First-principles data

VNbCSn [No. 164] by r²SCAN => V/N 14.7 Å³/atom